DFT results

- BaCa2Pt9 [R-3m]: r²SCAN electrons per atom (filled shells, Ba 5p) 6.0, band centre from the Fermi level (filled shells, Ba 5p) -12.75 eV, electrons per atom (filled shells, Pt 5d) 9.1, band centre from the Fermi level (filled shells, Pt 5d) -3.14 eV
- orthorhombic Cu2NiTe4 [#74]: r²SCAN electrons per atom (filled shells, Cu 3d) 9.7, band centre from the Fermi level (filled shells, Cu 3d) -3.22 eV, electrons per atom (filled shells, Ni 3d) 8.8, band centre from the Fermi level (filled shells, Ni 3d) -2.52 eV, electrons per atom (filled shells, Te 5s) 1.9, band centre from the Fermi level (filled shells, Te 5s) -11.70 eV